## CsHgSbSe$_{3}$ [Cmc2$_{1}$, #36], (100)-plane biaxial strain: -1%
DFT (LDA) results
longest distance from Cs to its first shell of neighbours: 3.760 Å
strain normal to the (100) plane: 0.633 %